DFT results

When w-AlN:La with La at 16.7% of cation sites, filling adjacent (0001) cation layers successively (Al40La8N48 periodic cell, no epitaxial constraint, relaxed lattice) is calculated with r2SCAN meta-GGA (remark: not checked against measurements), the lattice constant a is 3.228 Å and the c is 5.297 Å.
When H interstitial in amorphous In-Zn-O (In:Zn = 1:2) is calculated with DD-PBE0 (remark: a learned potential made the glass; not checked against measurements; only 5 of 28 sites gave a value; in r2SCAN it would probably ionise first at some sites; a larger cell would probably lower r2SCAN's barrier at most sites), the standard deviation over sites of the lowest single-hop barrier, charge -1, from H on metal to a hydroxyl is 0.14 eV.